- B2 cobalt monoaluminide, uniaxial strain ε = +2% along [111]: RPBE D(E) averaged from about 0.2 eV below to about 0.2 eV above EF 0.475 states/eV per atom, Fermi velocity averaged over the Fermi surface 2.901 10⁵ m/s, strain-induced change in total energy 4.523 meV per atom, applied uniaxial stress (σ > 0 for tension) 5.897 GPa